DFT results

With rSCAN, we obtain for B1 sodium bromide (at p = 3 GPa) a hole mass (harmonic mean over directions) of 0.907 m_e.
With optB86b-vdW, we obtain for NbBiPb2O6 [Amm2, orthorhombic] (-1% (010) biaxial strain) a hole mass (harmonic mean over directions) of 0.658 m_e.